First-principles data

Formula & Space group & Theory & Remark & Result \\
\hline
NH$_{4}$ReCl$_{6}$ & No. 15 & r²SCAN+rVV10 & - & volume 16.8 Å^3/atom \\
PuPa$_{2}$Rb$_{2}$Se$_{6}$ & No. 12 & hybrid DFT (HSE06) & - & calculated lowest direct bandgap 0.51 eV \\
In3VO6 & R-3 & r²SCAN+U & - & number of electrons in occupied 2p states per O atom 5.0; VBM-referenced center of mass of the occupied O 2p partial DOS -3.99 eV \\
Al$_{11}$RhBa & No. 12 & DFT (r2SCAN) & - & smallest aluminum–aluminum separation d$_{min}$ 2.60 Å; minimum Rh–Al interatomic distance 2.60 Å; minimum Ba–Al interatomic distance 3.37 Å \\
Ni$_{2}$Te$_{3}$ & No. 166 & r²SCAN+rVV10 & - & ε″ (interband, 3 eV) 8.1; ε″ (interband, 5 eV) 7.1 \\
Ga$_{2}$Mn$_{2}$Si & No. 164 & DFT (r2SCAN) & - & J$_{s}$ 0.77 T; spin polarisation P(E$_{F}$) -32 % \\
Gd$_{2}$O$_{5}$C & No. 63 & DFT (r2SCAN) & - & mean combined spin moment of each Gd atom and the polarization it induces 7 Bohr magnetons \\
Rh$_{2}$PdHgO$_{6}$ & No. 65 & DFT (r2SCAN) & - & D(E$_{F}$) 0.46 per eV per atom \\
In$_{2}$Li$_{2}$GeS$_{6}$ & No. 9 & DFT (r2SCAN) & - & electron DOS mass m$_{de}$ 0.46 m_0; 300 K effective density of conduction-band states N$_{C}$ 7.7e+18 cm^-3; energy separation between the two lowest conduction bands 0.40 eV; m$_{h}$* 1.5 m_0; hole density-of-states effective mass 1.6 m_0; effective density of states in the valence band at room temperature 5.1e+19 cm^-3 \\
InNiMg$_{2}$Ba & No. 123 & DFT (r2SCAN) & - & ε″ (interband, 3 eV) 13; ε″ (interband, 5 eV) 4.1 \\
Ba2Ga3Al5 & P-4m2 & DFT (r2SCAN) & - & D(E$_{F}$) 0.22 per eV per atom \\
V$_{2}$BaO$_{2}$F$_{8}$ & No. 2 & r²SCAN+rVV10 & - & mean Ba Bader volume 22.7 Å3; mean V Bader volume 6.3 Å3; mean O Bader volume 14.8 Å3; mean F Bader volume 13.1 Å3 \\
BiPd$_{6}$Sc$_{12}$ & No. 204 & DFT (r2SCAN) & metallic, and in good metals electrons carry most of the heat & bulk modulus divided by modulus of rigidity 3.15; P-wave velocity V$_{P}$ 4.49 km s⁻¹; transverse elastic wave velocity v$_{t}$ 2.12 km s⁻¹; Debye velocity 2.39 km s⁻¹; T$_{Debye}$ 256 K; minimum lattice thermal conductivity 0.63 W m⁻¹ K⁻¹ \\
Cs2TiI2Br4 & I4/mmm & r²SCAN+rVV10 & - & mean Bader charge on cesium atoms 0.85 e; mean Bader charge on titanium atoms 1.89 e; mean Bader charge on iodine atoms -0.55 e; mean Bader charge on bromine atoms -0.62 e \\
NbBaAsO$_{6}$ & No. 149 & r²SCAN shifted to the HSE06 gap & - & long-wavelength index of refraction 1.93; ε$_{inf}$ 3.72; n(589 nm) 1.97; long-wavelength refractive-index anisotropy 0.100; birefringence at 589 nm 0.113; ν$_{d}$ 31 \\
NiNaK$_{2}$F$_{6}$ & No. 139 & r²SCAN+U & elastically unstable & elastic tensor component C$_{11}$ 95.2 GPa; elastic tensor component C$_{12}$ 40.7 GPa; elastic tensor component C$_{13}$ 22.7 GPa; elastic tensor component C$_{33}$ 110 GPa; elastic tensor component C$_{44}$ 23.0 GPa; elastic tensor component C$_{66}$ -38.6 GPa \\
RuMgK$_{2}$H$_{6}$ & No. 164 & DFT (r2SCAN) & - & volume 14.8 Å^3/atom \\
AlVNbTi & No. 216 & DFT (r2SCAN) & - & ε″ (interband, 0.5 eV) 13; ε″ (interband, 0.75 eV) 19; ε″ (interband, 1 eV) 23; ε″ (interband, 1.25 eV) 33; ε″ (interband, 1.5 eV) 32; ε″ (interband, 2 eV) 30 \\
ThCeCa$_{2}$N$_{4}$ & No. 10 & DFT (r2SCAN) & - & splitting of the top two valence bands 0.01 eV \\
KC2O4N5·2H2O & P1 & r²SCAN+rVV10 & - & elastic tensor component C$_{11}$ 30.1 GPa; elastic tensor component C$_{12}$ 21.2 GPa; elastic tensor component C$_{13}$ 18.3 GPa; elastic tensor component C$_{22}$ 23.1 GPa; elastic tensor component C$_{23}$ 20.6 GPa; elastic tensor component C$_{33}$ 38.2 GPa \\
Al$_{4}$ZnRu$_{3}$ & No. 123 & DFT (r2SCAN) & - & unscreened free-carrier plasma energy ħω_p 4.55 eV; unscreened plasma energy (minimum over polarisation directions) 3.52 eV; energy of the lowest-lying plasmon 21.83 eV; total solar absorptance of an opaque surface 43 %; daylight transmission at 10 nm thickness 30 %; hyperbolic window width 0.00 eV \\
LiPb2YTe4 & P2/m & r²SCAN + spin-orbit coupling & - & spin splitting of the valence band 0.00 meV; VB spin-splitting coefficient α 0.00 eV Å; magnitude of the conduction-band spin splitting 0.00 meV; spin-splitting strength α in the conduction band 0.00 eV Å \\
SrScBi3 & Pbcm & r²SCAN+rVV10 & - & ΔH$_{f}$ -0.69 eV per atom \\
Mn$_{2}$ScCP & No. 63 & DFT (r2SCAN) & - & C$_{abs}$/V of a small sphere in water (400–700 nm) 15 μm²/μm³; C$_{abs}$/V of a small sphere in water (700–1350 nm) 4.8 μm²/μm³ \\